rhombohedral Na2HCl (R-3m), +3% biaxial strain in the (0001) plane; HSE06@PBE; computed minimum vertical band gap 4.995 eV
cubic Li2LaCd (Fm-3m), on the lattice of Li2LaIn; GGA-PBE; elastic stiffness c44 9.44 GPa; Poisson's ratio (Voigt–Reuss–Hill average) 0.376; aggregate compressional wave velocity VP 3.190 km/s; aggregate shear-wave velocity VS 1.424 km/s; Debye temperature from elastic constants 169.1 K
trigonal In2GaN3 (P3m1); HSE; computed band gap 1.0 eV
rhombohedral SnSb2Se2Te2 (R-3m), +0.8% biaxial strain in the (0001) plane; r²SCAN; lattice parameter a 4.292 angstrom; cell length c 37.91 angstrom; calculated density 6.388 g/cm^3; average nearest-neighbor distance 2.978 angstrom; minimum first-shell distance around Sb 3.003 angstrom; largest Sb–ligand distance in the first coordination shell 3.200 angstrom